DFT results

Task: estimate the DFT-HSE06 result for rhombohedral LaLuS2 [R-3m] (remark: without LO-TO splitting).
Answer: top zone-centre optical mode 293 1/cm

Task: estimate the DFT-r2SCAN result for tetragonal Al3BP4 [P-4m2] (remark: without LO-TO splitting).
Answer: top zone-centre optical mode 637 1/cm

Task: estimate the DFT-PBEsol result for monoclinic Pb4O2SBr2 [C2/m] (remark: without LO-TO splitting).
Answer: top zone-centre optical mode 429 1/cm

Task: estimate the DFT-PBEsol result for tetragonal ordered ZnS0.75Se0.25 [I4/mmm] (remark: without LO-TO splitting).
Answer: top zone-centre optical mode 267 1/cm

Q: What does DFT-PBEsol give for trigonal Sn5MgS4Te2 [P3m1] (on the lattice of Cd5MgS4Te2) (remark: without LO-TO splitting)?
A: The top zone-centre optical mode is 345 1/cm.

Q: What does EAM (force field) give for trigonal Pt3CuAl2 [P3m1] (remark: doubtful: it relaxed to a cell whose proportions differ from the given one's by over 8%; without LO-TO splitting)?
A: The top zone-centre optical mode is 271 1/cm.

Task: estimate the DFT-PBEsol result for trigonal MgYAlPb2 [P3m1] (remark: without LO-TO splitting).
Answer: top zone-centre optical mode 228 1/cm

Q: What does PET-OMat-S (machine-learned potential) give for Zr2Co2Ag [Immm] (-1.5% biaxial strain in the (001) plane) (remark: without LO-TO splitting)?
A: The top zone-centre optical mode is 275 1/cm.

Q: What does DFT-PBEsol give for TlAsF6 [R-3] (remark: without LO-TO splitting)?
A: The top zone-centre optical mode is 642 1/cm.

Q: What does DFT-PBEsol give for hexagonal ScZrSnC [P6_3mc] (remark: without LO-TO splitting)?
A: The top zone-centre optical mode is 534 1/cm.

Q: What does DFT-PBEsol give for monoclinic BiSbV2O8 [P2] (+4.5% biaxial strain in the (100) plane) (remark: without LO-TO splitting)?
A: The top zone-centre optical mode is 884 1/cm.

Task: estimate the DFT-HSE06 result for Ca4Ta2O9 [P63/m] (remark: without LO-TO splitting).
Answer: top zone-centre optical mode 832 1/cm